HSE06 gives a N substitutional on O next to a Ti substitutional on Mg (NO–TiMg) in rock-salt MgO (0 charge state, total spin 1/2, approximate point group C_4v) an integrated spin density summed over all Mg sites of 0.01 electrons, an integrated spin density summed over all N sites of -0.03 electrons, an integrated spin density summed over all O sites of 0.11 electrons and an integrated spin density summed over all Ti sites of 0.90 electrons.